DFT results

| Crystal | Space group | System | Functional | Lattice parameter along the a axis [Å] | Unit-cell parameter c [Å] | ⟨d⟩ from the doped site to its 10 NNs [Å] | ΔV_atom/V_atom [%] |
|---|---|---|---|---|---|---|---|
| Mo2W2TaSi10 | I4/mmm | Sb at the Si position (next to 1 Mo, 5 Si and 4 W), 5% Sb | DFT (r2SCAN) | 3.244 | 39.71 | 2.715 | 2.449 |